Mg7ZnO8 (Cmmm, No. 65) was studied in r2SCAN, where its computed Eg (direct) equals 4.919 eV.

orthorhombic KNbO3 was studied in HSE06, where its computed Eg (direct) equals 4.360 eV.

Within HSE06+D3(BJ), InAlSe2Te (Cm, No. 8) (+1.6% biaxial strain in the (001) plane, other dimensions held) (remark: doubtful: the gap is so narrow that the bands may be crossed or inverted) is found to have a computed Eg (direct) of 1.033 eV.

Within SCAN+rVV10, Hf2SnS4Se2 (P-3m1, No. 164) (+5.4% shear strain between [0001] and [1-100]) is found to have a computed Eg (direct) of 1.205 eV.

Within HSE06, Al5P3As2 (Imm2, No. 44) (at 2 GPa) is found to have a computed Eg (direct) of 2.129 eV.

3C-SiC (F-43m, No. 216) (+0.5% biaxial strain in the (111) plane) was studied in PBEsol, where its computed Eg (direct) equals 4.412 eV. In the lab, unstrained SiC (cubic, F-43m) shows a smallest direct gap of 6.0 eV (300 K).

F (R-3m) (at 2 GPa) was studied in LDA (remark: doubtful: the pseudopotential, basis or grid may have caused an error), where its computed Eg (direct) equals 1.724 eV.

Within r²SCAN+D3(BJ)-ATM, TiSiO4 (I-4m2) is found to have a computed Eg (direct) of 2.831 eV.